{"compound": "WMoO6", "space_group": "Pm", "method": "r2SCAN", "remark": "doubtful", "mean electron effective mass [m_e]": 0.86}
{"compound": "PtIrGeSi", "space_group": "Pmn21, #31", "method": "PBEsol", "density of states within about 0.2 eV of the Fermi level [states/eV per atom]": 0.142}